interstitial F at the B20 CoSi(001)/Ru(0001) coincidence interface, energetically most stable site, one solute per 0.96 nm², matched 5:15 in surface cells, 11.6° rotated, Ru at 2.5% and -1.4% strain; r²SCAN (remark: an idealized interface, with no sites tried inside the Ru; r2SCAN probably overstates its magnetism; may not be fully relaxed; the host has moments that may be an artifact; the interface was relaxed in a higher electronic state); shortest F-Si distance from the solute 1.68 Å; shortest F-Co distance from the solute 2.00 Å; Bader charge of the F solute -0.92 e; Hirshfeld magnetic moment of the F solute 0.01 μB; Voronoi volume of the F solute 10.5 Å³